Simulation summary

At the DFT-HSE06 level, the nitrogen-vacancy pair (N$_{O}$–V$_{O}$) in rutile GeO$_2$ (charge 0, spin 1/2, about C2v symmetry, nucleus: N with 3 Ge at 1.80 to 1.88 Å, part of the defect, 4.37 Å from the atom with the most spin) (remark: this charge is never the stable one) shows a principal component of A(¹⁴N) with the smallest absolute value of 42.4 MHz, an intermediate-magnitude principal value of the ¹⁴N hyperfine tensor of 42.8 MHz, a principal ¹⁴N hyperfine coupling constant of largest magnitude of 53.0 MHz and a core-polarization correction to the ¹⁴N Fermi-contact hyperfine coupling of -2.32 MHz. At the RPBE level, a germanium dangling bond back-bonded to three oxygen atoms near the interface of GeO$_2$ with Ge(001) (3.7 Å into the amorphous GeO2 from interface 2, total charge 0, reaction: Ge-H + HCl → Ge-Cl + H2) (remark: one path at one site in one model; an end point may not be fully relaxed; the reactants have a lower arrangement; not checked against measurements) shows an E(initial) w.r.t. isolated passivated site (q = 0) + gas-phase HCl of 0.43 eV. At the DFT-PBEsol level, GdScO$_3$ (perovskite) ((111) epilayer, in-plane strain +2%, space group P21/c, pseudocubic a ≤ b ≤ c, monodomain, strain clamped, T = 0 K) (remark: not checked against measurements) shows a through-thickness large-signal dielectric constant κ for a ±1 MV/cm field swing of 27.6, an out-of-plane ΔP at 1 MV/cm of 2.35 μC cm⁻² and a capacitive energy density at 1 MV/cm (E ⊥ film plane) of 1.18 J/cm³. At the CCSD(T)//ωB97X-D3(BJ) level, the gas-phase dissociative ionization e⁻ + GaF3(OMe2) → GaF3 + Me2O⁺ + 2 e⁻ (remark: not checked against measurements) shows a 0 K thermochemical limit for the reaction of 11.28 eV. According to DD-PBE0 on HSE06 geometries, the zinc-hydrogen pair (Zn$_{Al}$–H$_{i}$) in alpha-Al$_2$O$_3$ (space group R-3c, No. 167) (charge -1, spin 1/2, about C3 symmetry, nucleus: Zn with 1 H at 1.77 Å and 6 O at 1.99 to 2.15 Å, part of the defect, 1.77 Å from the atom with the most spin) (remark: this charge is never the stable one; the isotropic part lacks core polarization) has an isotropic hyperfine coupling constant of ⁶⁷Zn of -11.3 MHz and a Zn-67 anisotropic HFCC A$_{dip}$ (A∥ = A$_{iso}$ + 2A_dip) of 6.38 MHz. According to HSE06 ΔSCF on r2SCAN+rVV10 geometries, a C atom (in C12H10Co2O6; bonded to H, C and 2 Co) of reacted dicobalt hexacarbonyl tert-butylacetylene (rearranged) on clean monoclinic ZrO$_2$(-111) slab (at a coverage of 0.75/nm²) (remark: not checked against measurements; other products may be lower) has a core-level C 1s binding-energy shift (relative to C bonded to H, C and 2 Co in gaseous CCTBA) of -0.24 eV. At the DFT-HSE06 level, the fluorine-iron pair (F$_{N}$–Fe$_{Ga}$) in wurtzite GaN (space group P6$_3$mc, No. 186) (charge +2, spin 5/2, about Cs symmetry, nucleus: N with 1 Fe at 1.92 Å and 3 Ga at 1.95 to 1.97 Å, 1.92 Å from the atom with the most spin) shows an isotropic part of the nitrogen-14 hyperfine tensor of 4.61 MHz, a ¹⁴N anisotropic hyperfine constant b (A∥ = a + 2b) of 0.94 MHz, a ¹⁴N quadrupole coupling constant e²qQ/h of -0.64 MHz, a η$_{EFG}$ of 0.46, a net unpaired spin inside the atomic Voronoi polyhedron of 0.194 electrons and a spin-up minus spin-down s occupation in the atom's PAW sphere of 0.009 electrons. According to DFT-HSE06, the carbon-nitrogen pair (C$_{O}$–N$_{O}$) in o-HfO$_2$ (space group Pca2$_1$, No. 29) (charge 0, spin 1/2, on the O site with 4 Hf at a mean 2.18 Å and the O site with 4 Hf at a mean 2.18 Å, about C1 symmetry, nucleus: N with 1 C at 1.45 Å and 4 Hf at 2.13 to 2.53 Å, part of the defect, 1.45 Å from the atom with the most spin) (remark: the electron may be partly the host's own) has a principal component of A(¹⁴N) with the smallest absolute value of -4.70 MHz, an intermediate-magnitude principal value of the ¹⁴N hyperfine tensor of -4.83 MHz, a principal ¹⁴N hyperfine coupling constant of largest magnitude of 18.2 MHz and a core-polarization correction to the ¹⁴N Fermi-contact hyperfine coupling of -7.14 MHz. At the PBE0-D3(BJ)//ωB97X-D3(BJ) level, the gas-phase protolysis Pt(CH2CHCH2)2 + CH3C(O)OH → Pt(CH2CHCH2)(CH3C(O)O) + CH3CHCH2 (remark: the same calculation in ωB97M-V missed its lab check on transition metals' reaction enthalpies) shows a Δ$_r$H(298 K) of 1.0 kJ mol⁻¹. According to r2SCAN+rVV10, the etch step (*Ge)(*Si)GeF2 + HF(g) + H2O(g) → (*Ge)GeF3 + *SiH + H2O(g) (HF breaking the Ge-Si back bond, with H2O as the proton's relay; once the site has reacted with 1 HF) on (100)-oriented Si$_{0.5}$Ge$_{0.5}$ with a 2×1 surface whose dimer atoms each carry one H (the Ge atom with initial neighbours F 1.75 Å, F 1.77 Å, Si 2.39 Å, Ge 2.43 Å, cleaving its 2.39 Å bond, 1.22 nm² slab cell) (remark: one random arrangement of the alloy) has a Ge-F distance at the transition state (a bond that the reaction forms) of 1.78 Å, a O-H distance at the transition state (a bond that the reaction forms) of 0.97 Å, a Si-H distance at the transition state (a bond that the reaction forms) of 1.82 Å, a scissile F–H bond length in the transition structure of 2.48 angstrom, a scissile O–H bond length in the transition structure of 1.24 angstrom and a scissile Ge–Si bond length in the transition structure of 2.99 angstrom. At the HISS level, a platinum-on-aluminum substitution (Pt$_{Al}$) in wurtzite AlN (total spin moment of 1 μB in the -2 charge state and 0 μB in the -3 charge state) (remark: this method missed its lab check) shows an E(3-/2-) - E$_{VBM}$ of 4.92 eV and an E$_{CBM}$ - E(3-/2-) of 1.70 eV. At the DFT-HSE06 level, Cd on Si's site in ZrSiO4 (space group I41/amd) (remark: this charge state isn't settled) shows a nearest-neighbor Cd-O distance (charge state +3) of 2.03 angstrom and a displacement of Cd from the lattice site in charge state +3 of 1.79 angstrom. At the DFT-r2SCAN level, a Zn atom (bonded to 4 O at 1.98 to 2.07 Å) in amorphous oxide of In and Zn in the atomic ratio 1:5 (undefected host, quenched structure no. 6) (remark: such values missed their lab check; a learned potential made the glass) shows a ⁶⁷Zn quadrupolar coupling constant C_Q of 19.8 MHz and a quadrupolar asymmetry of 0.36. At the ωB97M-V/SMD//B3LYP-D4 with 12 explicit outer waters level, the aqueous equilibrium [WO4]²⁻ + C4H6O5 ⇌ [WO2(C4H3O5)(OH)]²⁻ + H2O (ligand, in any protonation state: L-malate) (remark: not checked against measurements, and ωB97M-V/SMD's mean absolute error on binding constants is 2.5 log units) shows a log K value for the reaction at 25 °C of 7.5 and a standard Gibbs free energy of reaction at 25 °C of -42.9 kJ mol⁻¹. At the transition-state theory with Eckart tunneling on PW6B95-D3(BJ)//ωB97X-D3(BJ) level, the gas-phase ligand exchange Rh(MeCp)(chd) + AlCl3 → Rh(chd)Cl + Al(MeCp)Cl2 (chd: 1,3-cyclohexadiene) (remark: not checked against measurements; in ωB97M-V at 300 °C it's limited by the products' separation, so only an upper bound; one step's saddle wasn't found in DFT; overstated, as the saddle lies below the reactants) shows a log10 rate constant (cm3 molecule-1 s-1, 100 °C, high-P limit) of -25.9, a log10 rate constant (cm3 molecule-1 s-1, 200 °C, high-P limit) of -22.2, a log10 rate constant (cm3 molecule-1 s-1, 300 °C, high-P limit) of -19.8 and a log10 rate constant (cm3 molecule-1 s-1, 400 °C, high-P limit) of -18.1. According to LAK on r2SCAN geometries, cubic SrTiO3 (Pm-3m) with Ce on 12.5% of the Ti sites (2.1×10²¹ cm⁻³) (periodic array of neutral dopants, at the undoped r2SCAN lattice, no spin-orbit coupling) (remark: not checked against measurements; forms that distort the whole host were lower) has an electron–dopant coupling strength (RMS matrix element × cell volume, Δk = 0.80 Å⁻¹, 0.09 eV from the CB edge) of 150 eV Å³. According to r2SCAN+rVV10, one B atom on free-standing monolayer h-BN with a four-atom hole (one N and its three neighbours) whose 6 rim atoms each carry one H (at a site where it displaces an atom of the sheet) (remark: bonds of the sheet break open) has a distance to the membrane center plane of 0.43 angstrom, a radial distance from the surface normal through the defect centre of 1.45 angstrom, a closest B···H contact distance between guest and sheet of 1.21 angstrom and a closest B···N contact distance between guest and sheet of 1.49 angstrom. According to harmonic transition-state theory on rev-vdW-DF2, H elimination from adsorbed Ru(C$_6$H$_6$)(chd), giving Ru(cyclo[CCHCHCHCHCH])(chd)* and H*, on Ru(0001) at a CO precoverage of 7.5 nm⁻² (1.59 nm² cell, chd: 1,3-cyclohexadiene) (remark: this method missed its lab check on clean surfaces' barriers; an adsorbate's ring lies on the surface, and has nearly left its metal) has a log10 k$_b$ (s⁻¹ per site, unit coverages) at 300 °C of -7.8. At the HSE06 on r2SCAN geometries level, a Ga atom (bonded to 4 O; 3.57 Å from the defect) at an O vacancy (charge 0; the missing O was bonded to 1 In, 1 Ga and 1 Zn; nearest metals Ga at 1.5 Å, In at 1.8 Å, Zn at 2.5 Å, Ga at 3.3 Å and Ga at 3.5 Å) in a-InGaZnO (In:Ga:Zn = 1:4:1) (remark: such values missed their lab check; a learned potential made the glass) shows a C_Q (e²qQ/h) of ⁷¹Ga of 28.0 MHz. At the DFT-r2SCAN level, H interstitial at the Ga-core Lomer dislocation in GaP (space group F-43m, No. 216) (Burgers vector 1/2⟨110⟩, line along ⟨110⟩, glide plane (001), core structure: 5/7 ring, one defect per 15.4 Å of line) (remark: this method missed its lab check in Si; includes the potential of a charged line, which depends on the cell; the crystal between the cell's cores is strongly sheared) shows a binding energy to the dislocation in charge state +1 (positive = attractive) of 1.68 eV. At the DFT-r2SCAN level, the recoil ejection of SiI from the surface of Si(100)-(2×1), with one H on each dimer atom, then modified (H replaced by I: 6.8 per nm²) (kick along the outward normal to the group SiI as a whole, which has 3 Si-Si bonds to the surface and whose Si lies 2.45 Å below the highest atom, 1.18 nm² cell at 0 K) (remark: on a coarse k-mesh that may miss the band edges) shows a calculated band-gap energy of the slab before the impulse is applied of 1.43 eV. According to r2SCAN+rVV10, a Si dangling bond back-bonded to three Si atoms near the HfSiO$_4$/Si(001) interface (0.6 Å into the Si from interface 1, the upper (001) face of Si against HfSiO4, total charge 0, reaction: Si-H + H2O → Si-OH + H2) (remark: one path at one site in one model; not checked against measurements) has an E(initial) w.r.t. isolated passivated site (q = 0) + gas-phase H$_2$O of -1.19 eV, a transition state (TS) energy with the non-interacting neutral passivated defect and H$_2$O gas molecule as the reference of 0.84 eV and a product-state energy referenced to the isolated neutral passivated defect and gaseous H$_2$O of -0.55 eV. At the transition-state theory on r2SCAN+rVV10 level, the reaction Mg(C5H5)2(g) → MgC5H5* + C5H5* (dissociative adsorption; MgC5H5 goes to the N atom and C5H5 to the In atom) at two top atoms that face each other across a trough (bare In and bare N) on adsorbate-free InN(11-20) (lateral cell area of 1.40 nm²) (remark: this method missed its lab check on barriers; a higher saddle may lie on the way; a lower path may exist; the saddle may be that of another motion) shows a log k (base 10, s⁻¹) referenced to the adsorbed state, T = 400 °C of 2.6, a log k (base 10, s⁻¹) referenced to the adsorbed state, T = 550 °C of 4.5 and a log k (base 10, s⁻¹) referenced to the adsorbed state, T = 700 °C of 5.8. According to HSE06-D3(BJ)//r2SCAN+rVV10, the etch step (*O)3SiF + HF(g) + NH3(g) → (*O)2SiF2 + *OH + NH3(g) (HF breaking the Si-O back bond, with NH3 as the proton's relay) on amorphous SiO$_2$ surface with 1.4 free OH/nm² (site: Si, initial bonds: F 1.58 Å, O 1.63 Å, O 1.63 Å, O 1.65 Å, bond broken: 1.65 Å, cell area: 1.45 nm²) (remark: r2SCAN+rVV10 missed its lab check on barriers; a barrierless path may exist; a higher saddle may lie on the way; one patch of a glass that a learned potential made; one site of one small amorphous model; the saddle covers only a later part of the step; the saddle covers only part of the step; the surface is metastable, as it has a lower form) has a backward barrier from the surface-bound products of 1.29 eV. According to DFT (LDA), HfSSe/ZrS$_2$ heterobilayer (top/bottom) in AbC/BaC stacking, upper layer S-Hf-Se bottom to top (anion positions in capital letters, lowest plane first, strained to remove the lattice mismatch) (remark: not checked against measurements) has a valence band edge E$_v$ relative to the vacuum above the top surface of -5.819 eV and a conduction-band minimum (CBM) measured from the upper-surface vacuum level of -5.616 eV. At the PBEsol on HSE06 geometries level, the calcium-vacancy pair (Ca$_{Ga}$–V$_{O}$) in beta-Ga$_2$O$_3$ (charge +3, spin 1, on the Ga site with 4 O at a mean 1.84 Å and the O site with 3 Ga at a mean 1.91 Å, about C1 symmetry, nucleus: O with 3 Ga at 1.85 to 1.98 Å, 2.59 Å from the atom with the most spin) shows an isotropic ¹⁷O HFCC of -9.03 MHz, an A$_{dip}$(¹⁷O) (A∥ = A$_{iso}$ + 2A_dip) of -13.8 MHz, a ¹⁷O NQCC of 2.63 MHz and a net unpaired spin inside the atomic Voronoi polyhedron of 0.172 electrons. According to r2SCAN+rVV10, polar orthorhombic (Pca21) Hf$_{0.5}$Zr$_{0.5}$O$_2$ with Sc on 6.25% of the cation sites and P on 6.25% of the cation sites (0 GPa, Hf$_{14}$Zr$_{14}$Sc$_2$P$_2$O$_{64}$ quasirandom supercell, single configuration, single domain, 1-axis on the long axis, 3-axis on the polarization vector as defined from cubic fluorite) (remark: not checked against measurements; linear only in small strains; functionals disagree widely) has a piezoelectric strain coefficient d33,f of a laterally clamped film, along c of -1.37 pm/V. According to DFT-HSE06, V_O–2F complex near the interface of m-HfO$_2$(001) on a-SiO$_2$ (distance to interface 1 = 1.5 Å, in m-HfO$_2$) (remark: one site in one model; a lower state of another sort isn't counted; not checked against measurements) has a binding energy (positive if bound) relative to 2 separate atoms of interstitial F 3.4 Å into the monoclinic HfO2 (Fermi level at the VBM of monoclinic HfO2) of 6.19 eV and a binding energy (positive if bound) relative to 2 separate atoms of interstitial F 3.4 Å into the monoclinic HfO2 (Fermi level at mid-gap of monoclinic HfO2) of 6.19 eV. According to DFT-r2SCAN, the 9 O atoms (those within 4 Å of the defect) at interstitial H (charge -1; as H on metal; nearest metals Zn at 1.6 Å, Ga at 2.9 Å, In at 3.0 Å, Zn at 3.0 Å and In at 3.5 Å) in a-InGaZnO (In:Ga:Zn = 2:1:2) (remark: not checked against measurements; a learned potential made the glass; usually not the lowest form at this charge; without the cell's charged background, about 0.2 eV higher per unit of positive charge) has an average defect-induced change in the initial-state O 1s binding energy of the same atoms of -0.20 eV. At the LAK on r2SCAN geometries level, a Zn atom (neighbours O at 1.99, 1.99, 2.01, 2.02 and 2.32 Å; nearest metal Zn at 3.02 Å; 2.21 Å from the defect) at interstitial H (charge +1; as a hydroxyl; nearest metals Zn at 2.2 Å, Ga at 2.5 Å, Zn at 2.5 Å, Zn at 2.9 Å and Ga at 3.0 Å) in amorphous oxide of Ga and Zn in the atomic ratio 1:2 (remark: such values missed their lab check; a learned potential made the glass) shows a ⁶⁷Zn quadrupolar coupling constant C_Q of -7.9 MHz and a quadrupolar asymmetry of 0.37. At the r2SCAN ΔSCF on HSE06 geometries level, an O atom (bonded to 3 Si at 1.78 to 1.92 Å; 4.4 Å from the defect's centre; 1.7 Å into the amorphous SiO2 from the interface) at an O vacancy (charge +2; 5.2 Å into the amorphous SiO2 from the interface) in a stack of SiO$_2$/Si$_3$N$_4$ stack (remark: atoms' shifts narrowly missed their lab check; one small model of the interface; not converged with the cell's size) shows a ΔBE (O 1s, same atom, with defect minus without) of 2.87 eV. At the level of a mean-field microkinetic model on r2SCAN+rVV10//rev-vdW-DF2 (worse than guessing on published processes), HfSi thermal ALD on HfSi(210), Si-terminated (axes b < c < a), dosing Hf(N(CH$_3$)$_2$)4, then SiHCl$_3$, then H$_2$ (doses: 10 Pa for 2 s then 100 Pa for 10 s then 100 Pa for 10 s, with 5 s purges) (remark: this model missed its lab check; growth from the precursor alone may be false; the model has no sink for the precursor's carbon, so any that stays limits growth; some by-products' volatility is assumed; saturation is unsure, as dense layers rebuild the surface; no growth of HfSi, with solid Si3N4 favoured; that may be false, as this functional puts deposition too far uphill; the amount may depend on the film's assumed reach; not yet steady) shows a net Hf growth per cycle at 300 °C of 0.060 atoms/nm² and a net Si growth per cycle at 300 °C of 0.061 atoms/nm².